Mg6PtAu [R-3m, rhombohedral] was studied in DFT-r2SCAN, where its reflectance at 450 nm equals 73 %, its reflectance at 550 nm equals 68 %, its reflectance at 633 nm equals 55 % and its reflectance at 650 nm equals 52 %.
Pd2InSb [P-6m2, hexagonal] was studied in DFT-r2SCAN, where its reflectance at 450 nm equals 58 %, its reflectance at 550 nm equals 58 %, its reflectance at 633 nm equals 53 % and its reflectance at 650 nm equals 52 %.
Within DFT-r2SCAN, Ru2SiB2 [I4/mmm] is found to have a reflectance at 450 nm of 46 %, a reflectance at 550 nm of 44 %, a reflectance at 633 nm of 42 % and a reflectance at 650 nm of 42 %.
Zn14GaAl [P4/mmm, tetragonal] was studied in DFT-r2SCAN, where its reflectance at 450 nm equals 73 %, its reflectance at 550 nm equals 89 %, its reflectance at 633 nm equals 96 % and its reflectance at 650 nm equals 96 %.
EuMn2O3 [P-3m1, trigonal] was studied in r2SCAN+U, where its reflectance at 450 nm equals 16 %, its reflectance at 550 nm equals 14 %, its reflectance at 633 nm equals 12 % and its reflectance at 650 nm equals 12 %.
FePd4Ag [Pmmm, orthorhombic] was studied in DFT-r2SCAN, where its reflectance at 450 nm equals 62 %, its reflectance at 550 nm equals 65 %, its reflectance at 633 nm equals 69 % and its reflectance at 650 nm equals 69 %.
Y2Pd5Ga [I4mm, tetragonal] was studied in DFT-r2SCAN, where its reflectance at 450 nm equals 54 %, its reflectance at 550 nm equals 55 %, its reflectance at 633 nm equals 56 % and its reflectance at 650 nm equals 57 %.
Within DFT-r2SCAN, CaYCu3 [Cmcm, orthorhombic] is found to have a reflectance at 450 nm of 49 %, a reflectance at 550 nm of 66 %, a reflectance at 633 nm of 73 % and a reflectance at 650 nm of 73 %.
Within DFT-r2SCAN, LaZnSn [P-6m2, hexagonal] is found to have a reflectance at 450 nm of 46 %, a reflectance at 550 nm of 45 %, a reflectance at 633 nm of 47 % and a reflectance at 650 nm of 49 %.
Within DFT-r2SCAN, CaY2Al [P4/mmm] is found to have a reflectance at 450 nm of 49 %, a reflectance at 550 nm of 54 %, a reflectance at 633 nm of 58 % and a reflectance at 650 nm of 59 %.
Within DFT-r2SCAN, BaAg2Al [P6_3/mmc, hexagonal] is found to have a reflectance at 450 nm of 50 %, a reflectance at 550 nm of 67 %, a reflectance at 633 nm of 70 % and a reflectance at 650 nm of 68 %.
Within DFT-r2SCAN, Ru5PdAl6 [Immm] is found to have a reflectance at 450 nm of 41 %, a reflectance at 550 nm of 37 %, a reflectance at 633 nm of 34 % and a reflectance at 650 nm of 36 %.
Within r2SCAN+rVV10, Hf4SnTe5 [C2/m, monoclinic] is found to have a reflectance at 450 nm of 37 %, a reflectance at 550 nm of 39 %, a reflectance at 633 nm of 40 % and a reflectance at 650 nm of 40 %.
Ti3Ni3Pd [P6_3/m, hexagonal] was studied in DFT-r2SCAN, where its reflectance at 450 nm equals 59 %, its reflectance at 550 nm equals 56 %, its reflectance at 633 nm equals 55 % and its reflectance at 650 nm equals 55 %.
CaY3Se4 [Cmmm, orthorhombic] was studied in DFT-r2SCAN, where its reflectance at 450 nm equals 6 %, its reflectance at 550 nm equals 34 %, its reflectance at 633 nm equals 63 % and its reflectance at 650 nm equals 66 %.
MgZrAu4 [C2/m] was studied in DFT-r2SCAN, where its reflectance at 450 nm equals 46 %, its reflectance at 550 nm equals 51 %, its reflectance at 633 nm equals 48 % and its reflectance at 650 nm equals 48 %.
Within DFT-r2SCAN, Sc5MoRu6 [Immm] is found to have a reflectance at 450 nm of 52 %, a reflectance at 550 nm of 54 %, a reflectance at 633 nm of 54 % and a reflectance at 650 nm of 55 %.
Within DFT-r2SCAN, BaRuGe3 [I4mm] is found to have a reflectance at 450 nm of 38 %, a reflectance at 550 nm of 53 %, a reflectance at 633 nm of 63 % and a reflectance at 650 nm of 63 %.
Within DFT-r2SCAN, ScAu3Al [C2/m, monoclinic] is found to have a reflectance at 450 nm of 53 %, a reflectance at 550 nm of 56 %, a reflectance at 633 nm of 58 % and a reflectance at 650 nm of 58 %.
Within r2SCAN+rVV10, Rb2CdGaSb2 [Ibam] is found to have a reflectance at 450 nm of 44 %, a reflectance at 550 nm of 41 %, a reflectance at 633 nm of 43 % and a reflectance at 650 nm of 42 %.
Within DFT-r2SCAN, Pd3AuB [Amm2, orthorhombic] is found to have a reflectance at 450 nm of 47 %, a reflectance at 550 nm of 54 %, a reflectance at 633 nm of 56 % and a reflectance at 650 nm of 57 %.
MgPd8Cu2 [C2/m] was studied in DFT-r2SCAN, where its reflectance at 450 nm equals 58 %, its reflectance at 550 nm equals 63 %, its reflectance at 633 nm equals 66 % and its reflectance at 650 nm equals 67 %.
Within DFT-r2SCAN, TaFe2Ir [P4/mmm] is found to have a reflectance at 450 nm of 55 %, a reflectance at 550 nm of 57 %, a reflectance at 633 nm of 58 % and a reflectance at 650 nm of 59 %.
YCu6Ga6 [Immm, orthorhombic] was studied in DFT-r2SCAN, where its reflectance at 450 nm equals 62 %, its reflectance at 550 nm equals 60 %, its reflectance at 633 nm equals 60 % and its reflectance at 650 nm equals 60 %.